crystal & system & method & remark & result \\
\hline
Zn-doped InSb (F-43m, 4.5×10²⁰ cm⁻³, 3.12% of In sites substituted) & periodic impurity array (q = 0), undoped r2SCAN+rVV10 latt. params., w/o SOC & r2SCAN & not checked against measurements & VBM shift upon doping, with host-core alignment 0.044 eV; VBM spectral weight 99 %; Zn share of the VB edge 0.8 %; dopant-induced CB edge shift (host-core reference) 0.046 eV; conduction-band-edge spectral weight after doping 100 %; Zn-projected weight of the conduction-band edge 1.1 % \\
hydroxylated m-HfO$_{2}$(001) at a bridging OH coverage of 7.6 nm⁻² & surface O atom (bonded to 2 Hf, and to Zr of the adsorbate; 0.5 Å below the adsorbate-free surface's top heavy atom; one of 2 alike) beside the adsorbed product of the step O-H* + ZrCp(NMe2)3 → O-Zr(C5H5)(NMe2)2* + HNMe2, adsorbate coverage of 0.95 per nm² & PBEsol ΔSCF on r²SCAN+rVV10 geometries & its lab check passed, but had no case like this; the product may have lower forms & O 1s BE (vs. E$_{vac}$ of the adsorbate-free surface, one-point calibration to experiment) 535.02 eV; O 1s core-level shift with respect to the substrate line -0.39 eV \\
reaction Mo(N(CH3)2)* → Mo* + N(CH3)2* on Mo/Si-terminated tetragonal MoSi2(110) & - & r²SCAN+rVV10//rev-vdW-DF2 & this method puts whole depositions too far uphill & reaction energy at infinite separation of the adsorbed species 0.76 eV \\
Si$_{0.5}$Ge$_{0.5}$ biaxially strained to match the underlying Si(001) substrate & Si atom (bonded to 3 Si at 2.34 to 2.35 Å and 1 Ge at 2.38 Å; 4.6 Å from the defect's centre; 7.7 Å into the Si0.5Ge0.5 from the other interface) at interstitial H (charge -1; 7.9 Å into the Si0.5Ge0.5 from the interface) in a stack & HSE06 ΔSCF & atoms' shifts narrowly missed their lab check; one small model of the interface; the frozen core made Si's shifts 12% too large in test molecules & Si 2p core-level shift (CLS) from the mean binding energy inside the Si$_{0.5}$Ge$_{0.5}$ in the absence of the defect -0.28 eV \\
amorphous In-Ga oxide (In:Ga = 1:1) & O atom (bonded to 3 Ga; 3.16 Å from the defect) at an O vacancy holding one H (charge +1; as H on metal; the missing O was bonded to 1 In and 2 Ga; nearest metals Ga at 1.6 Å, In at 2.2 Å, Ga at 2.8 Å, In at 3.4 Å and Ga at 3.6 Å) & r2SCAN & not checked against measurements; a learned potential made the glass; includes a lasting rearrangement of the glass; without the cell's charged background, about 0.2 eV higher per unit of positive charge; with the core hole its sign may differ & initial-state O 1s binding energy relative to the average for oxygen in the defect-free film 0.21 eV; O 1s binding energy shift without final-state effects, relative to the same atom in the absence of the defect 0.20 eV \\
Cd-Te bond oxidation in an aqueous medium with H$_{2}$O$_{2}$ as the oxidizing agent (CdTe represented by a Cd(OH)(H$_{2}$O)$_{2}$-TeH cluster) & extra explicit H2O: 3, etchant: 1 mol/L, reaction type: multistep oxidation & LC-ωPBE-D3(BJ)/SMD//B3LYP-D4 & this method missed its lab check; a structure keeps a stray imaginary mode; includes the metal's uptake of water; the metal may hold too few waters & Gibbs energy of the third intermediate relative to the separated reactants (with the bond whole and a new group other than water on the metal after the oxidant has split, 25 °C) -174.4 kJ/mol; Gibbs energy of the fourth transition state relative to the separated reactants (Te-O forms and 2 H transfers, 25 °C) -167.8 kJ/mol; Gibbs energy of the fourth intermediate relative to the separated reactants (with the bond whole and a new group other than water on the metal after the oxidant has split, 25 °C) -174.6 kJ/mol; Gibbs free energy of TS5 (H transfer) relative to the separated reactants at 25 °C -178.9 kJ mol⁻¹; Gibbs energy of the fifth intermediate relative to the separated reactants (with the bond whole and a new group other than water on the metal after the oxidant has split, 25 °C) -188.1 kJ/mol; Gibbs energy of the sixth transition state relative to the separated reactants (2 H transfers, 25 °C) -171.8 kJ/mol \\
gas-phase dissociation WCl5(OSiMe3)⁻ → WCl4(OSiMe3)⁻ + Cl & - & ωB97M-V//ωB97X-D3(BJ) & not checked against measurements; far from the other functionals & energy of dissociation at 0 K 3.13 eV \\
gas-phase protolysis Ni(dmap)2 + N2H4 → Ni(NH2NH)(dmap) + Hdmap & Hdmap: 1-dimethylamino-2-propanol, dmap: 1-dimethylamino-2-propoxide & transition-state theory with Eckart tunneling on ωB97M-V//ωB97X-D3(BJ) & this method missed its lab check on rates; spin-contaminated; part of the path wasn't followed, so the barrier may be higher & log10 of the ratio of reaction rate to collision rate at 100 °C in the high-pressure limit -14.0; log10 of the ratio of reaction rate to collision rate at 200 °C in the high-pressure limit -12.1; log10 of the ratio of reaction rate to collision rate at 300 °C in the high-pressure limit -10.9; log10 of the ratio of reaction rate to collision rate at 400 °C in the high-pressure limit -10.0 \\
the gas-phase ligand exchange Ti(CH3)2Cp2 + Zn(C2H5)2 → Ti(C2H5)(CH3)Cp2 + Zn(C2H5)(CH3) & - & ωB97M-V//ωB97X-D3(BJ) & not checked against measurements & H(products) − H(reactants) at 298 K -8.4 kJ mol⁻¹; free enthalpy of reaction Δ$_{r}$G at 100 °C and 1 bar -8.7 kJ mol⁻¹; free enthalpy of reaction Δ$_{r}$G at 200 °C and 1 bar -9.0 kJ mol⁻¹; free enthalpy of reaction Δ$_{r}$G at 300 °C and 1 bar -9.3 kJ mol⁻¹; free enthalpy of reaction Δ$_{r}$G at 400 °C and 1 bar -9.6 kJ mol⁻¹ \\
amorphous In-Ga-Zn oxide (In:Ga:Zn = 4:1:1) & O atom (bonded to 4 In at 2.06 to 2.35 Å) (the lower in coupling of 2 such), defect-free, quenched sample 5 & HSE06 on r²SCAN geometries & such values missed their lab check; a learned potential made the glass & C_Q (e²qQ/h) of ¹⁷O -3.27 MHz \\
oxygen-vacancy–fluorine complex near the interface of an amorphous HfO$_{2}$ film on amorphous SiO$_{2}$ & d$_{int}$ = 2.7 Å (in a-HfO$_{2}$, from interface #1) & HISS & one site in one model; a metastable level in HSE06; the glass itself may hold the carrier; includes a wider rearrangement of the stack; the same calculation in HSE06 missed its lab check & defect level (0/-1) above E$_{V}$ of a-HfO$_{2}$ 5.43 eV \\
the reaction N2H4* → 2 NH2* on Rh(111) precovered with 3.0 PF3 per nm² & 1.01 nm² cell & harmonic transition-state theory on rev-vdW-DF2 & this method missed its lab check on clean surfaces' barriers; any barrier to entering the layer is left out & log10 γ (reaction probability per gas-phase collision with the surface, no blocking by the layer, 300 °C) 0.0 \\